optB88-vdW//rev-vdW-DF2 run on bond scission in HCOOH* to give HCO* and OH* on Mo(321) with a pre-existing CO adlayer of density 9.0 nm⁻², simulation cell of 1.11 nm² in the surface plane (remark: the same calculation in rev-vdW-DF2 missed its lab check on clean surfaces' barriers; the layer has a lower arrangement that the search missed; the barrier may be too high, as the path starts above the reactants' lowest state; the layer rearranges into a higher form than its reference, and a lower one may exist; the search may have missed a lower arrangement of the layer) finished: energy of the transition state less that on the clean surface, both relative to the gas = 0.55 eV
optB88-vdW//rev-vdW-DF2 run on reaction NH3* → NH2* + H* on Ru(0001) precovered with 1.3 hfac per nm², 1.59 nm² cell, hfac: hexafluoroacetylacetonate (remark: the same calculation in rev-vdW-DF2 missed its lab check on clean surfaces' barriers; the clean surface's cell may differ in width) finished: energy of the transition state less that on the clean surface, both relative to the gas = -0.17 eV
r2SCAN+rVV10//rev-vdW-DF2 run on the reaction Rh(cod)(Cp)* → Rh(Cp)* + cod* on Rh(211) precovered with 7.9 O per nm², 1.78 nm² cell, cod: 1,5-cyclooctadiene (remark: the same calculation in rev-vdW-DF2 missed its lab check on clean surfaces' barriers; DFT didn't follow the whole path; the slab's lower magnetic state isn't used; the clean surface's value is doubtful; it binds differently on the clean surface) finished: energy of the transition state less that on the clean surface, both relative to the gas = 3.02 eV
RPBE//rev-vdW-DF2 run on Al(C2H5)3* → Al(C2H5)2* + C2H5* step on Al-terminated RuAl(100) already holding 7.4 CO* per nm², simulation cell of 1.07 nm² in the surface plane (remark: the barrier may be too high, as the path starts above the reactants' lowest state; the surface itself rearranges; the layer rearranges into a higher form than its reference, and a lower one may exist; an earlier saddle may be higher; it binds differently on the clean surface) finished: energy of the transition state less that on the clean surface, both relative to the gas = 2.17 eV
optB88-vdW//rev-vdW-DF2 run on the reaction HCHO* → HCO* + H* on Ir(111) precovered with 2.9 CH2CHCH2 per nm², 1.03 nm² cell (remark: the same calculation in rev-vdW-DF2 missed its lab check on clean surfaces' barriers; the saddle is mainly another motion than the bond's breaking; the clean surface's value is doubtful) finished: energy of the transition state less that on the clean surface, both relative to the gas = 0.00 eV
r2SCAN+rVV10//rev-vdW-DF2 run on reaction C2* → 2 C* on Ru/Si-terminated CsCl-type RuSi(110) precovered with 12.3 Si per nm², simulation cell of 0.97 nm² in the surface plane (remark: the same calculation in rev-vdW-DF2 missed its lab check on clean surfaces' barriers; the saddle has no imaginary mode on a rigid slab; the clean surface's value is doubtful) finished: energy of the transition state less that on the clean surface, both relative to the gas = -0.37 eV